the reaction (CH3)3CN* → CH3C(CH2)(CH3)N* + H* on Mo(321) by rev-vdW-DF2 (remark: not checked against measurements) -> reaction energy (each species adsorbed separately) -0.69 eV